Within ωB97M-V/SMD//B3LYP-D4, the reaction of Si(NH₂)₂F-NHSiH₃ (SiN cluster model) with liquid water to break the Si-N bond (microsolvated by 2 additional waters, in pure water, associative channel) (remark: this method missed its lab check; in ωB97M-V/SMD it lies below a neighboring minimum, so is no barrier from that side) is found to have a TS3 free energy referenced to the free reactants (H transfer, 25 °C) of 30.6 kJ mol⁻¹ and a Gibbs free energy of the fourth transition state (H transfer) relative to the separated reactants at 25 °C of 28.4 kJ mol⁻¹. Within LC-ωPBE-D3(BJ)/SMD//B3LYP-D4, aqueous-phase acidic hydrolysis of the silicon–nitrogen bond by H₃O⁺ in silicon nitride modeled as the Si(NH₂)₂F-N(SiH₃)₂ cluster (extra explicit waters: 3, etchant: 1 M, mechanism: associative) (remark: this method missed its lab check; in ωB97M-V/SMD it lies below a neighboring minimum, so is no barrier from that side) is found to have a TS3 Gibbs energy vs. free reactants (2 H transfers, 25 °C) of -6.9 kJ mol⁻¹. the aqueous cleavage of the Si-Si bond of SiF-Si across the dimer of a nine-atom cage cut from Si(100) and capped with H (a cluster model of silicon) by HF (extra explicit waters: 3, etchant: 1 M, mechanism: associative) was studied in LC-ωPBE-D3(BJ)/SMD//B3LYP-D4 (remark: this method missed its lab check; in ωB97M-V/SMD it lies below a neighboring minimum, so is no barrier from that side), where its TS3 free energy referenced to the free reactants (H transfer, 25 °C) equals 70.9 kJ mol⁻¹. Within PBE0-D3(BJ)/SMD//B3LYP-D4, the aqueous cleavage of the Si-O bond of Si(OPO(OH)2)(OSiH3)2-OSiH3 (a cluster model of SiO2) by water (microsolvated by 3 additional waters, in pure water, associative channel) (remark: this method missed its lab check; in ωB97M-V/SMD it lies below a neighboring minimum, so is no barrier from that side) is found to have a TS3 free energy referenced to the free reactants (H transfer, 25 °C) of 31.0 kJ mol⁻¹. the aqueous cleavage of the Si-Si bond of SiH2(OH)-SiH2OH (a cluster model of silicon) by HF2⁻ (3 further explicit waters, etchant at 1 mol/L, associative path) was studied in PBE0-D3(BJ)/SMD//B3LYP-D4 (remark: this method missed its lab check; in ωB97M-V/SMD it lies below a neighboring minimum, so is no barrier from that side), where its TS3 Gibbs energy vs. free reactants (2 H transfers, 25 °C) equals 53.6 kJ mol⁻¹. Within r²SCAN-D4/SMD//B3LYP-D4, Ge–Ge scission by HF in aqueous media (germanium modeled as the GeH₂(OH)–GeH₃ cluster) (extra explicit waters: 3, etchant: 1 M, mechanism: associative) (remark: this method missed its lab check; in ωB97M-V/SMD it lies below a neighboring minimum, so is no barrier from that side) is found to have a TS3 Gibbs energy vs. free reactants (2 H transfers, 25 °C) of 124.5 kJ mol⁻¹. Within r²SCAN-D4/SMD//B3LYP-D4, the aqueous oxidation of the Si-P bond of SiH2(OH)-PH2 (a cluster model of phosphorus-doped silicon) by peracetic acid (3 further explicit waters, etchant at 1 mol/L, multistep oxidation) (remark: this method missed its lab check; no saddle was found, so a constrained structure stands in for it) is found to have a Gibbs energy of the third activated complex (breaking of the Si-O bond and transfer of H) minus that of the separated reactants at 25 °C of -277.6 kJ mol⁻¹. Within ωB97M-V/SMD//B3LYP-D4, the reaction of HF with Ga(OH)₂(H₂O)–PH₂ (model compound for GaP) that cleaves the Ga–P linkage in aqueous solution (plus 4 explicit H2O, etchant conc. 1 M, route beginning with attachment of the incoming group to the metal) (remark: this method missed its lab check; in ωB97M-V/SMD it lies below a neighboring minimum, so is no barrier from that side; includes the metal's uptake of water; the metal may hold too few waters) is found to have a ΔG‡ for Ga-P bond cleavage via TS3 measured from the separated reactants at 25 °C of -21.9 kJ mol⁻¹. Si–C bond scission in SiF₃-CH₃, a molecular model of low-k organosilicate glass, via acidic hydrolysis with H₃O⁺ in water (extra explicit waters: 3, etchant: 1 M, mechanism: associative) was studied in ωB97M-V/C-PCM//B3LYP-D4 (remark: this method missed its lab check; in ωB97M-V/SMD it lies below a neighboring minimum, so is no barrier from that side; probably too high, as the hydronium must stay beside the bond), where its ΔG‡ for Si-O bond cleavage via TS3 measured from the separated reactants at 25 °C equals 113.3 kJ mol⁻¹. the aqueous cleavage of the Si-O bond of Si(OH)3-OSi(OH)3 (a cluster model of SiO2) by water (helped by acetic acid) (extra explicit waters: 3, etchant: 1 M, mechanism: associative) was studied in LC-ωPBE-D3(BJ)/SMD//B3LYP-D4 (remark: this method missed its lab check; in ωB97M-V/SMD it lies below a neighboring minimum, so is no barrier from that side), where its ΔG‡ for Si-O bond cleavage via TS3 measured from the separated reactants at 25 °C equals 72.9 kJ mol⁻¹. Within r²SCAN-D4/SMD//B3LYP-D4, the aqueous Si-Si cleavage reaction between NH₃ and the Si(SiH₃)F₂-SiH₃ cluster model of silicon (extra explicit waters: 3, etchant: 1 M, mechanism: associative) (remark: this method missed its lab check; in ωB97M-V/SMD it lies below a neighboring minimum, so is no barrier from that side) is found to have a TS3 Gibbs energy vs. free reactants (2 H transfers, 25 °C) of 68.5 kJ mol⁻¹. Within PBE0-D3(BJ)/SMD//B3LYP-D4, the aqueous cleavage of the Si-N bond of SiF3-NHSiH3 (a cluster model of silicon nitride) by OH⁻ with N(CH3)4⁺ (3 further explicit waters, etchant at 1 mol/L, its parts already together, associative path) (remark: this method missed its lab check; in ωB97M-V/SMD it lies below a neighboring minimum, so is no barrier from that side) is found to have a TS3 free energy referenced to the free reactants (H transfer, 25 °C) of -31.1 kJ mol⁻¹ and a Gibbs free energy change at 25 °C on going from the separated reactants to transition state 4 (breaking of the Si-N bond) of -34.7 kJ mol⁻¹. Within r²SCAN-D4/SMD//B3LYP-D4, Si-Si bond hydrolysis (Si cluster model: Si(SiH₃)F₂-SiH₃, assisting ion: F⁻, solvent: water) (extra explicit waters: 3, etchant: 1 M, mechanism: associative) (remark: this method missed its lab check; in ωB97M-V/SMD it lies below a neighboring minimum, so is no barrier from that side) is found to have a TS3 free energy referenced to the free reactants (H transfer, 25 °C) of 29.3 kJ mol⁻¹. Within PBE0-D3(BJ)/SMD//B3LYP-D4, aqueous-phase acidic hydrolysis of the silicon–nitrogen bond by H₃O⁺ in silicon nitride modeled as the Si(NH₂)₂F-NHSiH₃ cluster (extra explicit waters: 3, etchant: 1 M, mechanism: associative) (remark: this method missed its lab check; in ωB97M-V/SMD it lies below a neighboring minimum, so is no barrier from that side) is found to have a TS3 Gibbs energy vs. free reactants (2 H transfers, 25 °C) of -25.9 kJ mol⁻¹. Si–N bond cleavage in the silicon nitride cluster model Si(NH₂)₂F-NHSiH₃ by two HF molecules in aqueous solution (3 extra explicit H2O, [preassociated etchant] = 1 M, associative mechanism) was studied in PBE0-D3(BJ)/SMD//B3LYP-D4 (remark: this method missed its lab check; in ωB97M-V/SMD it lies below a neighboring minimum, so is no barrier from that side), where its ΔG(TS3, Si–F formation) vs. separated reactants at 25 °C equals -46.1 kJ mol⁻¹. Within PBE0-D3(BJ)/SMD//B3LYP-D4, the Si-N bond-breaking reaction in wet etching of silicon nitride by aqueous H₃PO₄ plus H₃O⁺ (cluster model Si(NH₂)₃-NH₂) (3 extra explicit H2O, [preassociated etchant] = 1 M, associative mechanism) (remark: this method missed its lab check) is found to have a ΔG(TS3, Si–O formation) vs. separated reactants at 25 °C of -91.6 kJ mol⁻¹, a ΔG(separated reactants → adduct Int4) at 25 °C of -146.8 kJ mol⁻¹, a ΔG of the fifth intermediate (adduct) vs. separated reactants at 25 °C of -141.3 kJ mol⁻¹, a Gibbs free energy of intermediate 6 (adduct) relative to the separated reactants at 25 °C of -197.1 kJ mol⁻¹, a Gibbs free energy of the fifth transition state (Si–N bond cleavage) relative to the separated reactants at 25 °C of -131.2 kJ mol⁻¹ and a Gibbs energy ΔG of the post-reactive complex relative to the reactants at infinite separation (25 °C) of -194.7 kJ mol⁻¹. the Si–N bond-breaking reaction between OH⁻ and a cluster mimicking silicon nitride (Si(NH₂)₃-NHSiH₃) under aqueous conditions (extra explicit waters: 3, etchant: 1 M, mechanism: associative) was studied in r²SCAN-D4/SMD//B3LYP-D4 (remark: this method missed its lab check; in ωB97M-V/SMD it lies below a neighboring minimum, so is no barrier from that side), where its ΔG‡ for Si-N bond cleavage via TS3 measured from the separated reactants at 25 °C equals 61.2 kJ mol⁻¹. the Si–N bond-breaking reaction between OH⁻ and a cluster mimicking silicon nitride (Si(NHSiH₃)₃-NH₂) under aqueous conditions (extra explicit waters: 3, etchant: 1 M, mechanism: associative) was studied in DLPNO-CCSD(T)/CBS//B3LYP-D4 plus ωB97M-V/SMD solvation (remark: this method missed its lab check; in ωB97M-V/SMD it lies below a neighboring minimum, so is no barrier from that side), where its Gibbs energy of the third activated complex (breaking of the Si-N bond and transfer of H) minus that of the separated reactants at 25 °C equals 17.6 kJ mol⁻¹. Within ωB97M-V/C-PCM//B3LYP-D4, the Ge–Cl bond-breaking reaction of Ge(OH)₃-Cl with HF in water (extra explicit waters: 3, etchant: 1 M, mechanism: associative) (remark: this method missed its lab check; in ωB97M-V/SMD it lies below a neighboring minimum, so is no barrier from that side) is found to have a Gibbs energy of the third activated complex (breaking of the Ge-Cl bond and transfer of H) minus that of the separated reactants at 25 °C of 17.7 kJ mol⁻¹. Zr–O bond cleavage by HCl in the zirconium silicate cluster model Zr(OH)₃-OSi(OH)₃ in aqueous solution (pathway with the new ligand coordinating to the metal first, 3 additional explicit waters, preformed etchant complex at 1 mol/L) was studied in LC-ωPBE-D3(BJ)/SMD//B3LYP-D4 (remark: this method missed its lab check; the vibrations don't confirm a saddle; includes the metal's uptake of water; the metal may hold too few waters; forms with a further bridge, which can be much lower, were left out), where its ΔG‡ for Zr-O bond cleavage via TS3 measured from the separated reactants at 25 °C equals -6.1 kJ mol⁻¹. Within ωB97M-V/C-PCM//B3LYP-D4, the aqueous cleavage of the B-N bond of B(NH2)(OH)-NHB(NH2)2 (a cluster model of boron nitride) by HF2⁻ (extra explicit waters: 3, etchant: 1 M, mechanism: associative) (remark: this method missed its lab check; in ωB97M-V/SMD it lies below a neighboring minimum, so is no barrier from that side) is found to have a TS3 free energy referenced to the free reactants (H transfer, 25 °C) of 58.2 kJ mol⁻¹. Within ωB97M-V/C-PCM//B3LYP-D4, aqueous-phase rupture of the Si–Ge linkage in SiH₂(GeH₃)-GeH₃, a cluster mimicking SiGe, by HF₂⁻ in the presence of NH₄⁺ (3 extra explicit H2O, [preassociated etchant] = 1 M, associative mechanism) (remark: this method missed its lab check; no saddle was found, so a constrained structure stands in for it) is found to have a G(TS3) − ΣG(isolated reactants) for Si–F bond making with H transfer at 25 °C of 93.0 kJ mol⁻¹. HF₂⁻-induced splitting of the Nb–N bond in the oxidized niobium nitride surface model NbO(OH)₂-NHNbO(OH)₂ under aqueous conditions (plus 3 explicit H2O, etchant conc. 1 M, route beginning with attachment of the incoming group to the metal) was studied in PBE0-D3(BJ)/SMD//B3LYP-D4 (remark: this method missed its lab check; no saddle was found, so a constrained structure stands in for it; includes the metal's uptake of water; the metal may hold too few waters; forms with a further bridge, which can be much lower, were left out), where its ΔG‡ for Nb-N bond cleavage via TS3 measured from the separated reactants at 25 °C equals -71.8 kJ mol⁻¹. Within LC-ωPBE-D3(BJ)/SMD//B3LYP-D4, the aqueous cleavage of the Si-C bond of SiF3-CH(SiH3)2 (a cluster model of SiC or SiCO) by OH⁻ (3 further explicit waters, etchant at 1 mol/L, associative path) (remark: this method missed its lab check; in ωB97M-V/SMD it lies below a neighboring minimum, so is no barrier from that side) is found to have a TS3 Gibbs energy vs. free reactants (4 H transfers, 25 °C) of 55.4 kJ mol⁻¹. Within r²SCAN-D4/SMD//B3LYP-D4, the aqueous cleavage of the Si-O bond of SiF2-O in the ring SiF2O(SiH2O)4 (a cluster model of SiO2) by HF2⁻ (extra explicit waters: 3, etchant: 1 M, mechanism: associative) (remark: this method missed its lab check; in ωB97M-V/SMD it lies below a neighboring minimum, so is no barrier from that side) is found to have a TS3 free energy referenced to the free reactants (H transfer, 25 °C) of -23.9 kJ mol⁻¹. the aqueous cleavage of the Si-Si bond of SiH2(OH)-SiH2OH (a cluster model of silicon) by F⁻ (3 further explicit waters, etchant at 1 mol/L, associative path) was studied in LC-ωPBE-D3(BJ)/SMD//B3LYP-D4 (remark: this method missed its lab check; in ωB97M-V/SMD it lies below a neighboring minimum, so is no barrier from that side), where its TS3 free energy referenced to the free reactants (H transfer, 25 °C) equals 72.7 kJ mol⁻¹. Within ωB97M-V/SMD//B3LYP-D4, the nucleophilic cleavage by F⁻ of the Si–N bond in the Si(NH₂)F₂-NH₂ cluster model of Si3N4 in aqueous media (extra explicit waters: 3, etchant: 1 M, mechanism: associative) (remark: this method missed its lab check; in ωB97M-V/SMD it lies below a neighboring minimum, so is no barrier from that side) is found to have a TS3 Gibbs energy vs. free reactants (2 H transfers, 25 °C) of 26.1 kJ mol⁻¹. Within PBE0-D3(BJ)/SMD//B3LYP-D4, the reaction of HF with SiF₃–OSiH₃ (model compound for SiO₂) that cleaves the Si–O linkage in aqueous solution (extra explicit waters: 3, etchant: 1 M, mechanism: associative) (remark: this method missed its lab check; in ωB97M-V/SMD it lies below a neighboring minimum, so is no barrier from that side) is found to have a TS3 free energy referenced to the free reactants (H transfer, 25 °C) of 15.5 kJ mol⁻¹. Within ωB97M-V/C-PCM//B3LYP-D4, the aqueous cleavage of the Sb-O bond of Sb(OH)2-OSb(OH)2 (a cluster model of the native oxide of a III-V compound of Sb) by HF2⁻ (extra explicit waters: 3, etchant: 1 M, mechanism: associative) (remark: this method missed its lab check; no saddle was found, so a constrained structure stands in for it) is found to have a ΔG‡ for Sb-O bond cleavage via TS3 measured from the separated reactants at 25 °C of 21.0 kJ mol⁻¹. Within LC-ωPBE-D3(BJ)/SMD//B3LYP-D4, the reaction of HF with SiF₃–OSi(OH)F₂ (model compound for SiO₂) that cleaves the Si–O linkage in aqueous solution (extra explicit waters: 3, etchant: 1 M, mechanism: associative) (remark: this method missed its lab check; in ωB97M-V/SMD it lies below a neighboring minimum, so is no barrier from that side) is found to have a TS3 free energy referenced to the free reactants (H transfer, 25 °C) of -4.5 kJ mol⁻¹. the aqueous cleavage of the Si-C bond of Si(CH2SiH3)2(OH)-CH2SiH3 (a cluster model of SiC or SiCO) by HF (3 further explicit waters, etchant at 1 mol/L, dissociative path) was studied in r²SCAN-D4/SMD//B3LYP-D4 (remark: this method missed its lab check; no saddle was found, so a constrained structure stands in for it), where its free energy of TS3 with respect to the isolated reactants at 25 °C for Si–F bond formation with 3 hydrogen transfers equals 116.7 kJ mol⁻¹. Within LC-ωPBE-D3(BJ)/SMD//B3LYP-D4, Si(GeH₃)F₂-H + OH⁻ (aqueous Si-H cleavage, SiGe cluster model) (extra explicit waters: 3, etchant: 1 M, mechanism: associative) (remark: this method missed its lab check; in ωB97M-V/SMD it lies below a neighboring minimum, so is no barrier from that side) is found to have a TS3 Gibbs energy vs. free reactants (2 H transfers, 25 °C) of 18.1 kJ mol⁻¹.